Simulation summary

Calculations on a Na interstitial defect (Na(i)) in InSb-I with DD-RSH-CAM (remark: a lower state may be missing; this method missed its lab check) yield a most positive stable charge state of 1 e and a lowest thermodynamically stable charge state of 0.00 e. With DD-PBE0 on HSE06 geometries, we obtain for a N interstitial defect (N(i)) in c-In2O3 (charge 0, spin 1/2, about C1 symmetry, nucleus: O with 4 In at 2.14 to 2.25 Å, 2.78 Å from the atom with the most spin) an isotropic hyperfine interaction with the oxygen-17 nucleus of -6.71 MHz, an A_dip(¹⁷O) (A∥ = A_iso + 2A_dip) of -3.46 MHz, a quadrupolar coupling constant χ of oxygen-17 of 2.20 MHz and a ∫(ρ↑ − ρ↓) dV over the atom's Voronoi cell of 0.018 electrons. With LDA on PBEsol geometries, we obtain for vacancies created by randomly removing Sc atoms in Al3Sc [Pm-3m] (5.8 per 100 lattice sites, or 23% of the Sc sites) a DOS at EF of 0.32 states/(eV atom). With r²SCAN+rVV10, we obtain for the reaction SiH2Cl* + H* → SiH2* + HCl(g) (elimination from an adsorbed fragment; the group's Cl leaves with the other site's H, and its Si atom bonds to that site) at two neighbouring top atoms (C-SiH2Cl and C-H) on otherwise H-covered 4H-SiC(000-1) (0.98 nm² cell) a zero-point correction to the activation barrier of -0.11 eV and a zero-point correction to the reaction energy (to the separated products) of -0.16 eV. With r2SCAN, we obtain for L12 ScPd3 [Pm-3m] (remark: not checked against measurements) a λ of 0.250, a transport e-ph coupling strength λtr of 0.269 and a logarithmic average phonon frequency ω_log of 13.0 meV. Calculations on Y-doped tetragonal (P42/nmc) Hf0.5Zr0.5O2 with Y on 6.25% of cation sites and compensating vacancies on 1.56% of O sites (clamped to the polar phase's (001) plane at 0% biaxial strain, in its own lowest orientation, one quasi-random Hf15Zr15Y2O63 cell) with r²SCAN+rVV10 (remark: this method missed its lab check; the tetragonal cell is distorted, and is tetragonal only on average; linear only in small fields) yield a tr(ε^S)/3 (static, relative) of 40.1, a static κ normal to the film at fixed strain, in-plane fourfold axis of 43.7, a lowest principal static κ at fixed strain of 20.8, an intermediate principal component of the static permittivity tensor (clamped) of 37.8 and a largest principal static relative permittivity ε^S of 61.7. Calculations on a surface Al atom (bonded to 3 O and F, and to F of the adsorbate; 3.2 Å below the adsorbate-free surface's top heavy atom) beside reacted XeF2 (split into Xe (with no bond to the surface) and 2 × F (on Al)) on am-Al2O3 with a surface F concentration of 7.2 at./nm² (coverage 0.90 per nm²) with PBEsol ΔSCF on r²SCAN+rVV10 geometries (remark: its lab check passed, but had no case like this; one small patch, and a learned potential made the glass; the surface is metastable, as it has a lower form; other products may be lower) yield an Al 2p3/2 binding energy shift relative to the substrate peak of 0.93 eV. With CCSD(T)//ωB97X-D3(BJ), we obtain for the gas-phase dissociation Si(O)MeF → Si(O)Me + F (remark: not checked against measurements) a bond cleavage energy at 0 K of 6.45 eV. With r²SCAN+rVV10, we obtain for an in-plane Te divacancy in free-standing monolayer 2H-WTe2 (remark: not checked against measurements) a neutral defect formation energy relative to bulk Te of 4.84 eV. Calculations on a Mn-for-Hf substitution (Mn(Hf)) in ordered Hf0.5Zr0.5O2 [Pc] (net spin 3 μB at charge 0 and 4 μB at charge -1) with HSE06 (remark: such values missed their lab check) yield an emission bandwidth at 0 K for electron capture by a center of charge 0 of 0.65 eV. Calculations on an O atom (in C5HF6O2; bonded to C, and to Zr of the surface; one of 2 alike) of reacted hexafluoroacetylacetone (enol) (split into C5HF6O2 (on Zr) and H (on O)) on hydroxylated monoclinic ZrO2(-111), with 4.5 bridging OH per nm² (coverage 0.75 per nm²) with r²SCAN ΔSCF on r²SCAN+rVV10 geometries (remark: its lab check passed, but had no case like this; other products may be lower) yield a ΔBE_initial(O 1s) vs. substrate peak of 1.56 eV. Calculations on wz-GaN:Mg,Ti with 16.7% Mg and 16.7% Ti as percentages of all cation sites ((0001) film at -2% biaxial strain, one quasi-random Ga32Mg8Ti8N48 cell, single domain) with r²SCAN+rVV10 yield an e33^clamped-ion of -0.98 C/m², a relaxed-ion minus clamped-ion piezoelectric constant e33 of 1.72 C/m² and a C33 at fixed internal atomic coordinates of 431 GPa. With rev-vdW-DF2, we obtain for loss of one H atom from adsorbed CH3CH2CH2C to the surface, forming CH3CH2CHC* and H*, on Al-terminated Al3Ti(110) a C–H distance in the transition state, breaking bond of 1.65 Å, a TS imaginary mode frequency with a frozen slab (absolute value) of 629 cm-1, a q_Bader(ads) at the TS of -2.31 e and a ZPE correction to the forward barrier of -0.15 eV. With PBEsol, we obtain for a B-for-Si substitution (B(Si)) in TiSi2 [Cmcm] (the 4c Si site whose nearest neighbor is Si at 2.51 Å) (remark: not checked against measurements) a defect formation energy relative to the lowest-energy B site at the Ti-rich limit where a native defect becomes spontaneous of 0.68 eV, a defect formation energy relative to the lowest-energy B site at the Si-rich limit where a native defect becomes spontaneous of 0.68 eV and a relative formation energy of B (most stable site = 0) at chemical potentials midway between the two limits of 0.68 eV. Calculations on an isolated system of one neutral sodium atom and one neutral niobium atom (lowest electronic state found) with scalar-relativistic r²SCAN yield an energy difference ΔE between the second-lowest and lowest electronic configurations found at a separation of 0.2 Å of 0.01 eV, an energy difference ΔE between the second-lowest and lowest electronic configurations found at a separation of 0.25 Å of 0.57 eV, an energy difference ΔE between the second-lowest and lowest electronic configurations found at a separation of 0.4 Å of 0.88 eV, an energy difference ΔE between the second-lowest and lowest electronic configurations found at a separation of 0.45 Å of 0.37 eV, an energy difference ΔE between the second-lowest and lowest electronic configurations found at a separation of 0.5 Å of 0.05 eV and an energy difference ΔE between the second-lowest and lowest electronic configurations found at a separation of 0.6 Å of 0.56 eV. Calculations on Mg-doped zincblende Al0.75Sc0.25N (12.5% cation substitution) with charge-compensating vacancies on 4.17% of the N sites (stress-free, one quasi-random Al30Sc12Mg6N46 cell) with r2SCAN (remark: not checked against measurements) yield a cell length a of 4.552 Å.